V_O near the interfaces of SiO2 on polar-terminated GaN, GaN(0001)/a-SiO2, Ga face, interface 1, distance 2.5 Å into a-SiO2; r2SCAN (remark: one site in one model; a metastable level in HSE06; the defect moves or rebonds away from this site; the same calculation in HSE06 missed its lab check); transition level above valence band of GaN (+2/+1) 1.81 eV
Ge_Ga near the Si3N4/GaN polar-face interfaces, in the GaN, 3.2 Å away from interface 1 with Si3N4, gallium face (0001); r2SCAN (remark: one site in one model; one charge is only metastable; the same calculation in HSE06 missed its lab check); transition level above valence band of GaN (+1/0) 2.92 eV; transition level above valence band of GaN (+1/-1) 2.76 eV; transition level above valence band of GaN (0/-1) 2.60 eV